At the B2GP-PLYP-D3(BJ)//ωB97X-D3(BJ) level, GeH3⁻ formation by dissociative electron capture in gaseous GeH3(vinyl) with loss of a C2H3 radical (remark: not checked against measurements) shows a thermochemical threshold Eth(0 K) of 2.14 eV.
At the r²SCAN-D4//ωB97X-D3(BJ) level, the dissociative (e,2e) reaction of gas-phase SO2H2 leading to neutral HSO2 and the H⁺ ion (remark: not checked against measurements) shows a thermochemical threshold Eth(0 K) of 16.37 eV.
At the ωB97M-V//ωB97X-D3(BJ) level, the gas-phase dissociative ionization e⁻ + SnH2Me2 → SnHMe2 + H⁺ + 2 e⁻ (remark: not checked against measurements) shows a thermochemical threshold Eth(0 K) of 16.69 eV.
According to CCSD(T)//ωB97X-D3(BJ), the gas-phase dissociative electron attachment e⁻ + GeHMeCl2 → GeHMeCl + Cl⁻ (remark: not checked against measurements) has a thermochemical threshold Eth(0 K) of 0.68 eV.
According to ωB97M-V//ωB97X-D3(BJ), the dissociative attachment process e + InH3(C2H4) → H + InH2(C2H4)⁻ in the gas phase (remark: not checked against measurements) has a thermochemical threshold Eth(0 K) of 1.96 eV.
At the ωB97M-V//ωB97X-D3(BJ) level, the In(OH)2⁺ + OH⁻ channel in the electron-impact ion-pair dissociation of gas-phase In(OH)3 (remark: not checked against measurements) shows a thermochemical threshold Eth(0 K) of 9.51 eV.
According to r²SCAN-D4//ωB97X-D3(BJ), the gas-phase ion-pair formation e⁻ + Mo(NtBu)2Cl2 → Mo(NtBu)2Cl⁺ + Cl⁻ + e⁻ (remark: not checked against measurements) has a thermochemical threshold Eth(0 K) of 7.91 eV.
According to r²SCAN-D4//ωB97X-D3(BJ), the gas-phase ion-pair formation e⁻ + AlCl(NEtMe) → AlCl⁻ + NEtMe⁺ (rearranged) + e⁻ (remark: not checked against measurements) has a thermochemical threshold Eth(0 K) of 7.04 eV.
At the ωB97M-V//ωB97X-D3(BJ) level, the gas-phase dissociative ionization e⁻ + SiF3(OEt) → SiF2(OEt) + F⁺ + 2 e⁻ (remark: not checked against measurements) shows a thermochemical threshold Eth(0 K) of 24.49 eV.
According to PBE0-D3(BJ)//ωB97X-D3(BJ), the gas-phase dissociative ionization e⁻ + Ru(cod)(CO)2 → Ru(CO)2⁺ + cod + 2 e⁻ (cod: 1,5-cyclooctadiene) (remark: not checked against measurements) has a thermochemical threshold Eth(0 K) of 10.19 eV.
According to ωB97M-V//ωB97X-D3(BJ), the gas-phase dissociative ionization e⁻ + Rh(hfac)(C2H4)2 → Rh(C2H4)2⁺ + hfac + 2 e⁻ (hfac: hexafluoroacetylacetonato) (remark: not checked against measurements; a ground state's spin is unsure) has a thermochemical threshold Eth(0 K) of 10.96 eV.
At the PBE0-D3(BJ)//ωB97X-D3(BJ) level, the dissociative attachment process e + TeO2Cl → O + TeOCl⁻ in the gas phase (remark: not checked against measurements; a ground state's spin is unsure) shows a thermochemical threshold Eth(0 K) of 0.19 eV.
At the B2GP-PLYP-D3(BJ)//ωB97X-D3(BJ) level, the gas-phase ion-pair formation e⁻ + (SiMe2OMe)2O → (CH3)2SiOSi(CH3)2OCH3⁺ (rearranged) + OCH3⁻ + e⁻ (parent molecule: 1,3-dimethoxytetramethyldisiloxane) (remark: not checked against measurements) shows a thermochemical threshold Eth(0 K) of 8.47 eV.
According to r²SCAN-D4//ωB97X-D3(BJ), the gas-phase dissociative electron attachment e⁻ + GeMeF3 → GeF3⁻ + CH3 (remark: not checked against measurements) has a thermochemical threshold Eth(0 K) of -0.22 eV.
According to r²SCAN-D4//ωB97X-D3(BJ), the gas-phase ion-pair formation e⁻ + Mo(CO)5(PF3) → Mo(CO)4(PF3)⁻ + CO⁺ + e⁻ (remark: not checked against measurements) has a thermochemical threshold Eth(0 K) of 13.35 eV.
At the r²SCAN-D4//ωB97X-D3(BJ) level, the gas-phase dissociative ionization e⁻ + IrCp(CO)(SMe2) → IrCp(CO)⁺ + Me2S + 2 e⁻ (remark: not checked against measurements) shows a thermochemical threshold Eth(0 K) of 9.23 eV.